When Rh(C2H4)2(acac) adsorbed on Rh(211) precovered with 7.3 CO per nm² (1.78 nm² cell, acac: acetylacetonate) is calculated with rev-vdW-DF2 (remark: this method missed its lab check on clean surfaces), the adsorption energy (negative if bound) is -1.60 eV.
We ran r²SCAN on an O atom (bonded to 1 Ga and 3 Zn; 2.76 Å from the defect) at interstitial H (charge -1; as H on metal; nearest metals Zn at 1.7 Å, Zn at 1.7 Å, Zn at 2.8 Å, Zn at 3.1 Å and Ga at 3.2 Å) in Ga-Zn-O in the amorphous phase (Ga:Zn at. ratio 1:1) (remark: not checked against measurements; a learned potential made the glass; usually not the lowest form at this charge; without the cell's charged background, about 0.2 eV higher per unit of positive charge; with the core hole its sign may differ) and found that its initial-state O 1s binding-energy shift (relative to its element's mean in the defect-free film) is 0.26 eV and its initial-state O 1s binding-energy shift (relative to the same atom without the defect) is -0.46 eV.
We ran r²SCAN ΔSCF on r²SCAN+rVV10 geometries on an In atom (bonded to 2 O of the surface) of the adsorbed product of the step O-H* + InCp → O-In* + CpH on hydroxylated wurtzite ZnO(0001), with 5.6 bridging OH per nm² (coverage 0.92 per nm²) (remark: its lab check passed, but had no case like this; the slab has an unscreened polarization field; the slab's own field lowers the top's lines by roughly 0.2 eV against the substrate's; its calibration, in a metal, may not carry over; the product may have lower forms) and found that its core-level In 3d5/2 binding energy (from the vacuum level of the adsorbate-free surface, calibrated to one measured line) is 447.73 eV.
When a surface O atom (bonded to 2 Hf; accepting an H bond from O; 0.7 Å below the adsorbate-free surface's top heavy atom) beside reacted HBr (split into Br (on Hf) and H (on O)) on hydroxylated monoclinic HfO2(001) surface (7.6 bridging OH/nm²) (coverage 0.95 per nm²) is calculated with PBEsol ΔSCF on r²SCAN+rVV10 geometries (remark: its lab check passed, but had no case like this; other products may be lower), the core-level O 1s binding energy (from the vacuum level of the adsorbate-free surface, calibrated to one measured line) is 534.85 eV and the core-level O 1s binding-energy shift (relative to the substrate's own line) is -0.55 eV.
When a Ti atom (bonded to 5 N at 2.11 to 2.16 Å and 1 Si at 2.78 Å; 1.9 Å from the defect's centre; in the electrode's outer plane) at an O vacancy (1.9 Å into the amorphous SiO2 from the electrode's outer plane) in a stack of amorphous SiO2 film with TiN(001) top and bottom electrodes and 1.7 × 10¹⁴ cm⁻² of extra oxygen is calculated with LAK ΔSCF on r²SCAN geometries (remark: atoms' shifts narrowly missed their lab check; one small model of the interface), the core-level Ti 2p binding-energy shift (relative to the same atom without the defect) is -0.42 eV.
We ran HSE06 ΔSCF on r²SCAN geometries on a V_Ga-Zr_Ga pair in monoclinic gallium sesquioxide (charge -2, on the Ga site with 4 O at 1.84 to 1.87 Å, atom: O with 2 Ga at 1.96 Å and 1 Zr at 2.05 Å, 2.0 Å from the defect) (remark: such values missed their lab check) and found that its core-level O 1s binding-energy shift (relative to the same site in the perfect crystal) is -1.20 eV and its core-level O 1s binding-energy shift (relative to the mean over O's sites in the perfect crystal) is -1.43 eV.
When an O atom (bonded to 3 Ga; 3.34 Å from the defect) at an O vacancy with one H 3.9 Å away (charge +1; as H on metal; the missing O was bonded to 3 Ga; the metals nearest to the vacant site are Ga at 1.8 Å, Ga at 2.1 Å, Ga at 2.4 Å, Ga at 2.9 Å and Ga at 3.2 Å) in Ga-Zn-O in the amorphous phase (Ga:Zn at. ratio 5:1) is calculated with HSE06 on r²SCAN geometries (remark: such values missed their lab check; a learned potential made the glass), the quadrupole coupling C_Q of ¹⁷O is 4.90 MHz.
When W_i in alpha-aluminum(III) oxide (R-3c, rhombohedral) (charge +2, spin 1, about S6 symmetry, nucleus: O with 4 Al at 1.86 to 1.97 Å, 4.26 Å from the atom with the most spin, mean of 6 alike) is calculated with HSE, the principal ¹⁷O hyperfine value (smallest in size) is -0.34 MHz, the principal ¹⁷O hyperfine value (middle in size) is -0.40 MHz, the principal ¹⁷O hyperfine value (largest in size) is -1.08 MHz and the core-polarization part of the isotropic ¹⁷O hyperfine coupling is 0.09 MHz.